First-principles data

When iron incorporated on the carbon sublattice (Fe(C)) in 3C-silicon carbide (defect charge +3, 2S = 3, off-center Fe (vacancy-interstitial-like geometry), n_def = 1×10²⁰ cm⁻³, phonon-carrier scattering not included) is calculated with HSE06 (partly with r²SCAN force constants) + T-matrix and Boltzmann transport (remark: the same calculation in r2SCAN missed its lab check on dopants that give free carriers; the defect's scattering is probably a little low; leaves out scattering by the defect's spin or reorientation; from a small supercell, whose images affect the defect strongly), the average inverse phonon lifetime due to defects at 2 THz is 0.79 ns⁻¹, the average inverse phonon lifetime due to defects at 3 THz is 8.6 ns⁻¹, the average inverse phonon lifetime due to defects at 4 THz is 230 ns⁻¹, the average inverse phonon lifetime due to defects at 6 THz is 260 ns⁻¹, the average inverse phonon lifetime due to defects at 8 THz is 220 ns⁻¹ and the average inverse phonon lifetime due to defects at 12 THz is 170 ns⁻¹.